According to HSE, a substitutional rhodium impurity at the zinc site (Rh_{Zn}) in ordered Mg₀.₅Zn₀.₅Se (space group P4̄m2) (an ordered alloy) has a ZPL position for hole capture by a center of charge -1 of 2.17 eV, a lattice relaxation energy for hole capture by the -1 charge state of 0.45 eV, a mean phonon energy ħω for hole capture at q = -1 of 22 meV, a lower-bound estimate of the Huang–Rhys parameter S for hole trapping in charge state -1 of 20.9, a classical hole capture barrier from the configuration coordinate diagram (initial charge -1) of 1.63 eV and an emission peak energy for radiative hole capture in charge state -1 of 1.72 eV.
According to r2SCAN+rVV10 with HSE06 band edges, an iron interstitial defect (Feᵢ) in 2H-MoTe₂ (remark: a lower state may be missing) has a ZPL position for hole capture by a center of charge 0 of 0.63 eV, a lattice relaxation energy for hole capture by the 0 charge state of 0.04 eV and an emission bandwidth at 300 K for hole capture by a center of charge 0 of 0.10 eV.
According to DD-RSH-CAM, a substitutional lithium impurity at the titanium site (Li_{Ti}) in macedonite (PbTiO₃) (remark: a charge may not be stable) has an E_ZPL (electron capture, initial charge -2) of 3.10 eV, a relaxation energy E_rel (electron capture, initial charge -2) of 1.19 eV, an average phonon energy for electron capture in charge state -2 of 44 meV, a lower limit of the Huang-Rhys parameter for electron capture at q = -2 of 27.3, a classical nonradiative multiphonon (NMP) barrier for electron capture in charge state -2 of 0.76 eV and an Eem (radiative e⁻ capture, initial charge -2) of 1.91 eV.
At the DD-RSH-CAM level, a tantalum interstitial defect (Taᵢ) in rhombohedral BaTiO₃ (remark: a lower state may be missing; an unsure finite-size correction; the guest may have taken a host atom's site; this method missed its lab check on levels) shows an E_ZPL (electron capture, initial charge +5) of 3.18 eV, a relaxation energy E_rel (electron capture, initial charge +5) of 1.66 eV, an average phonon energy for electron capture in charge state +5 of 50 meV, a classical nonradiative multiphonon (NMP) barrier for electron capture in charge state +5 of 0.35 eV, an Eem (radiative e⁻ capture, initial charge +5) of 1.52 eV and a PL FWHM (300 K, electron capture, initial charge +5) of 0.78 eV.
At the HSE level, a substitutional lead impurity at the aluminum site (Pb_{Al}) in α-AlF₃ (remark: this method missed its lab check on levels) shows an E_ZPL (electron capture, initial charge 0) of 5.49 eV, a relaxation energy E_rel (electron capture, initial charge 0) of 1.76 eV, an average phonon energy for electron capture in charge state 0 of 75 meV, a classical nonradiative multiphonon (NMP) barrier for electron capture in charge state 0 of 1.97 eV, an Eem (radiative e⁻ capture, initial charge 0) of 3.73 eV and a PL FWHM (300 K, electron capture, initial charge 0) of 0.91 eV.
At the DD-RSH-CAM level, Fe on In's site in InAl3As4 (space group P-43m) (an ordered alloy) (remark: this method missed its lab check on levels) shows an E_ZPL (electron capture, initial charge 0) of 1.54 eV, a relaxation energy E_rel (electron capture, initial charge 0) of 0.14 eV, an average phonon energy for electron capture in charge state 0 of 39 meV, a lower limit of the Huang-Rhys parameter for electron capture at q = 0 of 3.5, a classical nonradiative multiphonon (NMP) barrier for electron capture in charge state 0 of 3.60 eV and an Eem (radiative e⁻ capture, initial charge 0) of 1.41 eV.
At the HSE level, a palladium interstitial defect (Pdᵢ) in zinc-blende AlP (space group F4̄3m) (remark: a lower state may be missing; this method missed its lab check on levels) shows an E_ZPL (electron capture, initial charge +1) of 2.11 eV, a relaxation energy E_rel (electron capture, initial charge +1) of 0.21 eV, an average phonon energy for electron capture in charge state +1 of 43 meV, a lower limit of the Huang-Rhys parameter for electron capture at q = +1 of 4.7, a classical nonradiative multiphonon (NMP) barrier for electron capture in charge state +1 of 4.41 eV and an Eem (radiative e⁻ capture, initial charge +1) of 1.90 eV.
At the DD-RSH-CAM level, a substitutional platinum impurity at the gallium site (Pt_{Ga}) in ordered Ga₀.₁₂₅Al₀.₈₇₅N (space group Cm) (an ordered alloy) shows a ZPL position for hole capture by a center of charge -1 of 3.35 eV, a lattice relaxation energy for hole capture by the -1 charge state of 0.59 eV, a mean phonon energy ħω for hole capture at q = -1 of 76 meV, a lower-bound estimate of the Huang–Rhys parameter S for hole trapping in charge state -1 of 7.8, a classical hole capture barrier from the configuration coordinate diagram (initial charge -1) of 3.21 eV and an emission peak energy for radiative hole capture in charge state -1 of 2.76 eV.
According to r2SCAN with HSE06 band edges, Na on Sn's site in Zn2SnO4 (space group P4122) (remark: a charge may not be stable) has an E_ZPL (electron capture, initial charge 0) of 1.64 eV, a relaxation energy E_rel (electron capture, initial charge 0) of 1.29 eV, an average phonon energy for electron capture in charge state 0 of 82 meV, a lower limit of the Huang-Rhys parameter for electron capture at q = 0 of 15.8 and a classical nonradiative multiphonon (NMP) barrier for electron capture in charge state 0 of 0.02 eV.
According to HSE, Li on Mo's site in 2H-MoSe2 (space group P63/mmc) has a ZPL position for hole capture by a center of charge -2 of 0.87 eV, a lattice relaxation energy for hole capture by the -2 charge state of 0.05 eV, an emission peak energy for radiative hole capture in charge state -2 of 0.82 eV and an emission bandwidth at 300 K for hole capture by a center of charge -2 of 0.12 eV.
According to DD-RSH-CAM, a silver interstitial defect (Agᵢ) in Al₇BN₈ (space group Cm) (an ordered alloy) (remark: a lower state may be missing; this method missed its lab check on levels) has a ZPL position for hole capture by a center of charge 0 of 4.10 eV, a lattice relaxation energy for hole capture by the 0 charge state of 1.52 eV, a mean phonon energy ħω for hole capture at q = 0 of 82 meV, a lower-bound estimate of the Huang–Rhys parameter S for hole trapping in charge state 0 of 18.5, a classical hole capture barrier from the configuration coordinate diagram (initial charge 0) of 1.09 eV and an emission peak energy for radiative hole capture in charge state 0 of 2.58 eV.
According to r2SCAN with HSE06 band edges, a substitutional bismuth impurity at the lithium site (Bi_{Li}) in ferroelectric LiNbO₃ (space group R3c) (remark: an unsure finite-size correction) has an E_ZPL (electron capture, initial charge +4) of 2.97 eV, a relaxation energy E_rel (electron capture, initial charge +4) of 1.11 eV, an average phonon energy for electron capture in charge state +4 of 70 meV, a lower limit of the Huang-Rhys parameter for electron capture at q = +4 of 15.9, a classical nonradiative multiphonon (NMP) barrier for electron capture in charge state +4 of 0.78 eV and a PL FWHM (300 K, electron capture, initial charge +4) of 0.70 eV.
At the DD-RSH-CAM level, a substitutional titanium impurity at the aluminum site (Ti_{Al}) in luzonite Ga₀.₇₅Al₀.₂₅As (space group P4̄3m) (an ordered alloy) (remark: this method missed its lab check on levels) shows a ZPL position for hole capture by a center of charge -1 of 1.26 eV, a lattice relaxation energy for hole capture by the -1 charge state of 0.11 eV, a mean phonon energy ħω for hole capture at q = -1 of 27 meV, a lower-bound estimate of the Huang–Rhys parameter S for hole trapping in charge state -1 of 4.2, a classical hole capture barrier from the configuration coordinate diagram (initial charge -1) of 2.94 eV and an emission peak energy for radiative hole capture in charge state -1 of 1.15 eV.
At the HSE level, a substitutional tin impurity at the selenium site (Sn_{Se}) in ordered Mg₀.₁₂₅Zn₀.₈₇₅Se (space group F4̄3m) (an ordered alloy, on the 16e site with 4 Zn neighbours at a mean 2.47 Å) shows an E_ZPL (electron capture, initial charge +1) of 1.25 eV, a relaxation energy E_rel (electron capture, initial charge +1) of 0.48 eV, an average phonon energy for electron capture in charge state +1 of 21 meV, a lower limit of the Huang-Rhys parameter for electron capture at q = +1 of 22.9, a classical nonradiative multiphonon (NMP) barrier for electron capture in charge state +1 of 0.31 eV and an Eem (radiative e⁻ capture, initial charge +1) of 0.77 eV.
At the HSE level, a substitutional potassium impurity at the calcium site (K_{Ca}) in fluorite CaF₂ (remark: not checked against measurements) shows an E_ZPL (electron capture, initial charge 0) of 8.37 eV, a relaxation energy E_rel (electron capture, initial charge 0) of 3.02 eV, an average phonon energy for electron capture in charge state 0 of 57 meV, a lower limit of the Huang-Rhys parameter for electron capture at q = 0 of 52.6, a classical nonradiative multiphonon (NMP) barrier for electron capture in charge state 0 of 2.37 eV and an Eem (radiative e⁻ capture, initial charge 0) of 5.35 eV.
According to DD-RSH-CAM, a substitutional vanadium impurity at the aluminum site in ordered In₀.₁₂₅Al₀.₈₇₅N (space group Cm) (an ordered alloy, on the 4b site with 4 N neighbours at a mean 1.90 Å) (remark: this method missed its lab check on levels) has an E_ZPL (electron capture, initial charge +1) of 3.05 eV, a relaxation energy E_rel (electron capture, initial charge +1) of 0.87 eV, an average phonon energy for electron capture in charge state +1 of 94 meV, a lower limit of the Huang-Rhys parameter for electron capture at q = +1 of 9.3, a classical nonradiative multiphonon (NMP) barrier for electron capture in charge state +1 of 1.36 eV and an Eem (radiative e⁻ capture, initial charge +1) of 2.18 eV.
At the r2SCAN with HSE06 band edges level, a substitutional nickel impurity at the germanium site (Ni_{Ge}) in argutite (GeO₂) (remark: this method missed its lab check on levels) shows a ZPL position for hole capture by a center of charge -1 of 1.90 eV, a lattice relaxation energy for hole capture by the -1 charge state of 0.72 eV, a mean phonon energy ħω for hole capture at q = -1 of 82 meV, a lower-bound estimate of the Huang–Rhys parameter S for hole trapping in charge state -1 of 8.7, a classical hole capture barrier from the configuration coordinate diagram (initial charge -1) of 0.48 eV and an emission bandwidth at 300 K for hole capture by a center of charge -1 of 0.60 eV.
At the DD-RSH-CAM level, a substitutional ruthenium impurity at the bismuth site (Ru_{Bi}) in rhombohedral Bi₂Te₃ (remark: this method missed its lab check on levels) shows an E_ZPL (electron capture, initial charge 0) of 0.45 eV, a relaxation energy E_rel (electron capture, initial charge 0) of 0.09 eV, an Eem (radiative e⁻ capture, initial charge 0) of 0.36 eV and a PL FWHM (300 K, electron capture, initial charge 0) of 0.16 eV.
At the r2SCAN with HSE06 band edges level, C on Y's site in orthorhombic YF3 (space group Pnma) (remark: this method missed its lab check on levels) shows an E_ZPL (electron capture, initial charge +1) of 5.16 eV, a relaxation energy E_rel (electron capture, initial charge +1) of 4.34 eV and a classical nonradiative multiphonon (NMP) barrier for electron capture in charge state +1 of 0.04 eV.
According to r2SCAN with HSE06 band edges, a substitutional lithium impurity at the cerium site (Li_{Ce}) in cubic CeO₂ has an E_ZPL (electron capture, initial charge 0) of 2.09 eV, a relaxation energy E_rel (electron capture, initial charge 0) of 0.92 eV, an average phonon energy for electron capture in charge state 0 of 63 meV, a lower limit of the Huang-Rhys parameter for electron capture at q = 0 of 14.6, a classical nonradiative multiphonon (NMP) barrier for electron capture in charge state 0 of 0.37 eV and a PL FWHM (300 K, electron capture, initial charge 0) of 0.62 eV.
According to DD-RSH-CAM, a substitutional copper impurity at the indium site (Cu_{In}) in ZB InP (remark: a charge may not be stable; this method missed its lab check on levels) has a ZPL position for hole capture by a center of charge -2 of 1.17 eV, a lattice relaxation energy for hole capture by the -2 charge state of 0.18 eV, a mean phonon energy ħω for hole capture at q = -2 of 25 meV, a lower-bound estimate of the Huang–Rhys parameter S for hole trapping in charge state -2 of 7.3, a classical hole capture barrier from the configuration coordinate diagram (initial charge -2) of 1.33 eV and an emission peak energy for radiative hole capture in charge state -2 of 0.99 eV.
According to r2SCAN+rVV10 with HSE06 band edges, a substitutional potassium impurity at the aluminum site (K_{Al}) in ordered AlSb₀.₇₅As₀.₂₅ (space group P4̄3m) (an ordered alloy) has an E_ZPL (electron capture, initial charge 0) of 0.91 eV, a relaxation energy E_rel (electron capture, initial charge 0) of 0.37 eV, an average phonon energy for electron capture in charge state 0 of 14 meV, a classical nonradiative multiphonon (NMP) barrier for electron capture in charge state 0 of 0.21 eV and a PL FWHM (300 K, electron capture, initial charge 0) of 0.33 eV.
At the DD-RSH-CAM level, a molybdenum interstitial defect (Moᵢ) in ordered Ga₀.₇₅Al₀.₂₅P (space group P4̄3m) (an ordered alloy) (remark: a lower state may be missing; this method missed its lab check on levels) shows an E_ZPL (electron capture, initial charge +1) of 1.19 eV, a relaxation energy E_rel (electron capture, initial charge +1) of 0.17 eV, an average phonon energy for electron capture in charge state +1 of 32 meV, a lower limit of the Huang-Rhys parameter for electron capture at q = +1 of 5.2, a classical nonradiative multiphonon (NMP) barrier for electron capture in charge state +1 of 1.59 eV and an Eem (radiative e⁻ capture, initial charge +1) of 1.03 eV.
According to DD-RSH-CAM, a potassium interstitial defect (Kᵢ) in C-type Sc₂O₃ (remark: the carriers may be the host's own; a lower state may be missing; this method missed its lab check on levels) has a ZPL position for hole capture by a center of charge 0 of 5.86 eV, a lattice relaxation energy for hole capture by the 0 charge state of 1.31 eV, a mean phonon energy ħω for hole capture at q = 0 of 61 meV, a lower-bound estimate of the Huang–Rhys parameter S for hole trapping in charge state 0 of 21.6, a classical hole capture barrier from the configuration coordinate diagram (initial charge 0) of 3.92 eV and an emission peak energy for radiative hole capture in charge state 0 of 4.54 eV.
According to HSE, a substitutional zirconium impurity at the aluminum site (Zr_{Al}) in normal spinel MgAl₂O₄ (remark: this method missed its lab check on levels) has a ZPL position for hole capture by a center of charge 0 of 5.73 eV, a lattice relaxation energy for hole capture by the 0 charge state of 1.23 eV, a mean phonon energy ħω for hole capture at q = 0 of 79 meV, a lower-bound estimate of the Huang–Rhys parameter S for hole trapping in charge state 0 of 15.6, a classical hole capture barrier from the configuration coordinate diagram (initial charge 0) of 4.11 eV and an emission peak energy for radiative hole capture in charge state 0 of 4.50 eV.
According to r2SCAN+rVV10 with HSE06 band edges, a palladium interstitial defect (Pdᵢ) in ordered Mg₀.₇₅Cd₀.₂₅Te (space group P4̄3m) (an ordered alloy) (remark: a lower state may be missing) has an E_ZPL (electron capture, initial charge +1) of 2.18 eV, a relaxation energy E_rel (electron capture, initial charge +1) of 0.24 eV, an average phonon energy for electron capture in charge state +1 of 25 meV, a lower limit of the Huang-Rhys parameter for electron capture at q = +1 of 9.8, a classical nonradiative multiphonon (NMP) barrier for electron capture in charge state +1 of 3.89 eV and a PL FWHM (300 K, electron capture, initial charge +1) of 0.27 eV.
According to DD-RSH-CAM, interstitial Cr in Bi3SbTe6 (space group R-3m) (an ordered alloy) (remark: a lower state may be missing; this method missed its lab check on levels) has a ZPL position for hole capture by a center of charge +1 of 0.36 eV, a lattice relaxation energy for hole capture by the +1 charge state of 0.12 eV, an emission peak energy for radiative hole capture in charge state +1 of 0.23 eV and an emission bandwidth at 300 K for hole capture by a center of charge +1 of 0.19 eV.
At the HSE level, a substitutional copper impurity at the zinc site (Cu_{Zn}) in ordered ZnSe₀.₂₅S₀.₇₅ (space group P4̄3m) (an ordered alloy) (remark: this method missed its lab check on levels) shows an E_ZPL (electron capture, initial charge 0) of 2.07 eV, a relaxation energy E_rel (electron capture, initial charge 0) of 0.25 eV, an average phonon energy for electron capture in charge state 0 of 29 meV, a lower limit of the Huang-Rhys parameter for electron capture at q = 0 of 8.5, a classical nonradiative multiphonon (NMP) barrier for electron capture in charge state 0 of 3.36 eV and an Eem (radiative e⁻ capture, initial charge 0) of 1.82 eV.
At the HSE level, a gold interstitial defect (Auᵢ) in rhombohedral LaAlO₃ (space group R3̄c) (remark: a lower state may be missing; a charge may not be stable; this method missed its lab check on levels) shows an E_ZPL (electron capture, initial charge +2) of 3.39 eV, a relaxation energy E_rel (electron capture, initial charge +2) of 1.48 eV, an average phonon energy for electron capture in charge state +2 of 71 meV, a lower limit of the Huang-Rhys parameter for electron capture at q = +2 of 20.7, a classical nonradiative multiphonon (NMP) barrier for electron capture in charge state +2 of 0.62 eV and an Eem (radiative e⁻ capture, initial charge +2) of 1.91 eV.
According to r2SCAN with HSE06 band edges, a fluorine interstitial defect (Fᵢ) in zircon-type ZrSiO₄ (remark: a lower state may be missing) has an E_ZPL (electron capture, initial charge 0) of 4.71 eV, a relaxation energy E_rel (electron capture, initial charge 0) of 1.98 eV, an average phonon energy for electron capture in charge state 0 of 69 meV, a lower limit of the Huang-Rhys parameter for electron capture at q = 0 of 28.7, a classical nonradiative multiphonon (NMP) barrier for electron capture in charge state 0 of 0.94 eV and a PL FWHM (300 K, electron capture, initial charge 0) of 0.93 eV.
At the r2SCAN+rVV10 with HSE06 band edges level, Rh on As's site in monoclinic As2Se3 (space group P21/c) (on the 4e site with 3 Se neighbours at a mean 2.42 Å) shows a ZPL position for hole capture by a center of charge -1 of 1.43 eV, a lattice relaxation energy for hole capture by the -1 charge state of 0.26 eV, a mean phonon energy ħω for hole capture at q = -1 of 21 meV, a lower-bound estimate of the Huang–Rhys parameter S for hole trapping in charge state -1 of 12.5, a classical hole capture barrier from the configuration coordinate diagram (initial charge -1) of 1.30 eV and an emission bandwidth at 300 K for hole capture by a center of charge -1 of 0.28 eV.
At the HSE level, a chromium interstitial defect (Crᵢ) in galena (PbS) (remark: a lower state may be missing; this method missed its lab check on levels) shows an E_ZPL (electron capture, initial charge +2) of 0.42 eV, a relaxation energy E_rel (electron capture, initial charge +2) of 0.42 eV, an average phonon energy for electron capture in charge state +2 of 21 meV, a lower limit of the Huang-Rhys parameter for electron capture at q = +2 of 20.0 and a classical nonradiative multiphonon (NMP) barrier for electron capture in charge state +2 of 0.00 eV.